{"compound": "Cs2PbCl2Br2", "space_group": "I4/mmm", "system": "(100) surface plane, 11.2 Å film", "method": "HISS", "computed VBM–CBM gap [eV]": 4.33}
{"compound": "Pd6ZnSi (palladium zinc silicide)", "space_group": "I4/mmm", "system": "(100) surface plane, 10.1 Å film", "method": "vdW-DF2", "workfunction [eV]": 5.24}
{"compound": "Sc-Nb-Co compound ScNbCo4", "space_group": "F-43m", "system": "Zn-on-Co substitution, 1 in 16", "method": "r²SCAN", "density of states N(E) averaged over approximately E_F ± 0.4 eV [states/eV per atom]": 1.202}
{"compound": "Cs4RuO4 (cesium ruthenium oxide)", "space_group": "C2/m", "method": "HSE06", "computed VBM–CBM gap [eV]": 1.91}
{"compound": "Ir2Pd3", "space_group": "R-3m", "system": "(10-11) surface, 7.1 Å film", "method": "r²SCAN", "average nearest-neighbor distance [Å]": 2.626, "film thickness (nucleus to nucleus) [Å]": 6.420, "shortest interatomic distance d_min [Å]": 2.556}
{"compound": "L10 CoNi", "method": "PBEsol+DMFT", "largest local d moment surviving at long times in the paramagnet [Bohr magnetons]": 1.035, "largest instantaneous d-shell magnetic moment [Bohr magnetons]": 1.672, "mass enhancement m*/m": 2.456}
{"compound": "MoVS3Se", "space_group": "Pm", "system": "2D sheet, 2 layers", "method": "rVV10", "density of states N(E) averaged over approximately E_F ± 0.2 eV [states/eV per atom]": 0.626}
{"compound": "Ir4RhAl5", "space_group": "P4/mmm", "system": "(110) surface, 6.3 Å film", "method": "HSE06", "remark": "doubtful: it includes the strain energy of another functional's geometry", "E_surf [J/m²]": 2.24}
{"compound": "IrIn2BiO8", "space_group": "Cmmm", "system": "(010) surface, 6.9 Å film", "method": "r²SCAN", "remark": "not the ground state", "maximum site-projected spin moment [Bohr magnetons]": 0.899}
{"compound": "Ni3In", "space_group": "P63/mmc", "method": "HSE06", "density of states N(E) averaged over approximately E_F ± 0.4 eV [states/eV per atom]": 0.368, "degree of spin polarisation around E_F [%]": -35.02, "maximum site-projected spin moment [Bohr magnetons]": 0.678}
{"compound": "La-Ir-Al compound LaIrAl", "space_group": "Pnma", "system": "neutral missing Al atom, 24-atom cell, from the pure elements", "method": "r²SCAN+SOC", "remark": "doubtful: it includes the strain energy of another functional's geometry", "E_form [eV]": 2.18}
{"compound": "Ni-Al compound NiAl2", "space_group": "I4/mmm", "system": "(100) surface plane, 4.0 Å film", "method": "PBEsol", "workfunction [eV]": 4.44}
{"compound": "Fe-Pd compound FePd5", "space_group": "Cmmm", "system": "(010) surface plane, 22.9 Å film", "method": "PBEsol", "average nearest-neighbor distance [Å]": 2.662, "film thickness (nucleus to nucleus) [Å]": 20.85, "shortest interatomic distance d_min [Å]": 2.624}
{"compound": "Mg-La-Ag compound Mg2La3Ag", "space_group": "P4/mmm", "system": "Au-on-Ag substitution, 1 in 4", "method": "r²SCAN+SOC", "density of states N(E) averaged over approximately E_F ± 0.4 eV [states/eV per atom]": 0.967}
{"compound": "Cs3MgH5", "space_group": "I4/mcm", "system": "Sb substituting for Mg, 1 in 4", "method": "SevenNet-l3i5 (machine-learned potential)", "energy of substitution [eV]": 0.93}
{"compound": "Ti-Fe-Pt compound Ti2FePt", "space_group": "P4/mmm", "system": "Sc-on-Ti substitution, 1 in 16", "method": "r²SCAN", "density of states N(E) averaged over approximately E_F ± 0.4 eV [states/eV per atom]": 0.810}